| crystal | space group | system | method | remark | result |
|---|---|---|---|---|---|
| clean AlN(0001)-(2×2) surface with Al adatoms | - | reaction H2O(g) → OH* + H* (dissociative adsorption; OH goes to the Al rest atom and H to the Al adatom) at an adatom and the nearest rest atom (bare Al and bare Al), 1.00 nm² cell | HSE06-D3(BJ)//r2SCAN+rVV10 | r2SCAN+rVV10 missed its lab check on barriers | E(TS) − E(adsorbed reactants) 0.42 eV; TS energy relative to isolated reactants -1.41 eV; reverse activation barrier Ea,r 1.25 eV |
| reaction CH2CC(a) → CHCC(a) + H(a) on δ-Ni2Si(100), Ni termination, b < a < c axis convention | - | - | rev-vdW-DF2 | this method missed its lab check | activation energy (Ea) relative to the adsorbed reactant state 0.93 eV |
| intermetallic Cu2Al3 | P-3m1 | 0.2 at.% excess Al | PBEsol + transition-state theory with r2SCAN vibrations | the same calculation in r2SCAN missed its lab check on diffusion in compounds; a lower path may exist | activation energy for net-transport (non-tracer) diffusion of Al along the c axis at 300 °C 1.20 eV; log10 of the mass-transport (non-tracer) diffusion coefficient of Al along the c axis in cm²/s at 100 °C -18.3; log10 of the mass-transport (non-tracer) diffusion coefficient of Al along the c axis in cm²/s at 300 °C -12.4; log10 of the mass-transport (non-tracer) diffusion coefficient of Al along the c axis in cm²/s at 400 °C -10.8 |
| bond-breaking step that turns adsorbed HCO into adsorbed CH plus oxygen adatom on N/Ti-terminated TiN(100) | - | - | harmonic transition-state theory on optB88-vdW//rev-vdW-DF2 | the same calculation in rev-vdW-DF2 missed its lab check on barriers | log10(kf/s⁻¹) at 200 °C 5.3; log10(kf/s⁻¹) at 300 °C 6.6; log10(kf/s⁻¹) at 400 °C 7.5; base-10 logarithm of the per-site reverse rate constant in s⁻¹ at 300 °C and unit coverages 4.6 |
| SiO2 | - | recoiling Si atom, α-quartz structure, bonded to 4 O, 180-atom cell at 0 K, kicked along [0.5 0.5 -1 -0.51], 36° from pointing at a bonded neighbour, on a line that passes 0.7 Å from the O atom 3.4 Å ahead, one trajectory after a recoil of 39.1 eV | r2SCAN molecular dynamics | - | potential energy relative to the perfect crystal at 3.43 fs 8.11 eV; potential energy relative to the perfect crystal at 4.85 fs 11.72 eV; potential energy relative to the perfect crystal at 7.2 fs 11.19 eV; potential energy relative to the perfect crystal at 10.96 fs 14.50 eV; potential energy relative to the perfect crystal at 16.38 fs 19.68 eV; potential energy relative to the perfect crystal at 24.28 fs 23.30 eV |
| La on Hf's site in a stack of amorphous HfO2 and amorphous SiO2 between TiN(001) electrodes with 1.7 more O per nm² | - | 2.9 Å from the electrode's outer plane at interface 1 (with the amorphous HfO2), at a site bonded to 1 N + 6 O, 8.6×10¹³ per cm² | DFT-r2SCAN | one site in one model | number of electrons transferred from the defect to the electrode (Bader) -0.48; La–O bond length, the shortest bond of the La atom 2.19 Å; Bader charge on La 2.09 e |
| intermetallic Au3In | Pmmn | r2SCAN structure, axes a < c < b | DFT-PBEsol | - | ρλ along the a axis at constant λ 8.34 ×10⁻¹⁶ Ω m²; b-axis ρ₀λ figure of merit in the constant-mean-free-path approximation 9.40 ×10⁻¹⁶ Ω m²; resistivity–mean free path product for transport along c, constant-λ approximation 11.0 ×10⁻¹⁶ Ω m²; ρ×λ figure of merit (constant mean free path, from the isotropic average of the conductivity tensor) 9.46 ×10⁻¹⁶ Ω m² |
| amorphous Ta2O5 surface bearing 4.7 OH groups per nm² | - | reaction Ru(acac)2(CO)2 → Ru(acac)(CO)2* + acac* (Ru(acac)2(CO)2 = bis(acetylacetonato)dicarbonylruthenium), 1.27 nm² cell | ωB97M-V//r2SCAN+rVV10 | r2SCAN+rVV10 missed its lab check on barriers; crowded by its periodic images; from a constrained structure, not a true saddle; one patch of a glass that a learned potential made; the slab has a lower form | ETS − EIS, with the adsorbed state as initial state (IS) 2.22 eV |
| polar orthorhombic (Pca21) ZrO2 with In on 3.12% of the cation sites and Nb on 3.12% of the cation sites | - | stress-free, one quasi-random Zr30InNbO64 cell, uniform polarization reversal with oxygen crossing the cation planes, through Pbcm | r2SCAN+rVV10 | this method missed its lab check; real films switch at far lower fields | intrinsic Ec from the steepest slope of the path (forward) 13.6 MV/cm; intrinsic Ec from the steepest slope of the path (backward) 13.6 MV/cm |
| gas-phase dissociative ionization e⁻ + ZnCl2(OMe2) → ZnCl(OMe2) + Cl⁺ + 2 e⁻ | - | - | ωB97M-V//ωB97X-D3(BJ) | not checked against measurements | thermochemical threshold Eth(0 K) 17.66 eV |
| a-InGaZnO4 (cooling rate 3 K/ps) | - | O atom (of those within 4 Å) whose 1s level changes most at an O vacancy (charge 0) | r2SCAN with a full core hole | such values missed their lab check; a learned potential made the glass; some sites include a lasting rearrangement of the glass | shift in the centre of gravity of the O K-edge absorption with respect to the same atom in the absence of the defect, mean across 16 sites -0.07 eV; shift in the centre of gravity of the O K-edge absorption with respect to the same atom in the absence of the defect, minimum across 16 sites -0.39 eV; shift in the center of gravity of the O K-edge absorption spectrum relative to the same atom in the defect-free structure, highest value among 16 sites 0.39 eV; standard deviation (1σ) of the O K-edge absorption centroid shift over 16 sites 0.24 eV; ⟨ΔE_centroid⟩ (O K-edge XAS, same atom with defect minus without, mean over the 3 sites bonded to 2 Ga and 2 Zn) -0.26 eV; shift of the centroid of the O K-edge absorption (relative to the same atom without the defect, mean over the 5 sites where it's bonded to 1 In, 1 Ga and 1 Zn) -0.06 eV |
| a free-standing (001) film of 6 cation layers cut from monoclinic (P21/c) HfO2 | - | at -1.5% biaxial strain, bare | r2SCAN+rVV10 | not checked against measurements | mean bond distance from surface O to its 2 nearest-neighbor cations 2.01 Å; average Bader charge of surface O_2c -1.27 e; mean bond distance from surface O to its 3 nearest-neighbor cations 2.04 Å; average Bader charge of surface O_3c -1.27 e; mean bond distance from surface O to its 4 nearest-neighbor cations 2.22 Å; average Bader charge of surface O_4c -1.36 e |